First-principles data

orthorhombic CdYCsSe3 (#63), temperature: 600 K
functional: r2SCAN+rVV10
median free path of the heat carriers: 4.4 nm
κ-weighted median phonon speed: 1.5 km s⁻¹
median relaxation time of heat-carrying phonons: 3.4 ps

orthorhombic perovskite FeSmO3, temperature: 300 K
functional: r2SCAN+U
median free path of the heat carriers: 58 nm
κ-weighted median phonon speed: 3.0 km s⁻¹
median relaxation time of heat-carrying phonons: 16 ps

monoclinic CdMg5O6 (#12), conduction-band electrons
functional: r2SCAN with spin–orbit coupling
thermopower at 600 K for a doping level of 1e+18 cm⁻³: -446 uV/K
thermopower at 600 K for a doping level of 1e+19 cm⁻³: -252 uV/K
thermopower at 600 K for a doping level of 1e+20 cm⁻³: -93 uV/K

orthorhombic Pb3Li14K2O14 (#71)
functional: DFT-r2SCAN
root-mean-square displacement of potassium atoms along a at 298 K: 0.160 Å
rms vibrational amplitude of K in the b direction at 298 K: 0.189 Å
K c-axis RMS displacement at 298 K: 0.165 Å
root-mean-square displacement of lithium atoms along a at 298 K: 0.100 Å
rms vibrational amplitude of Li in the b direction at 298 K: 0.117 Å
Li c-axis RMS displacement at 298 K: 0.112 Å